First-principles data

crystal	symmetry	system	functional	average Mössbauer isomer shift (IS) referenced to InSb [mm/s]
Sr2Pd4InSb3	P-4m2	121Sb Mössbauer spectrum	DFT-r2SCAN	1.11
orthorhombic La$_5$Sb$_4$S	Immm, No. 71	121Sb Mössbauer parameters	r²SCAN+rVV10	1.07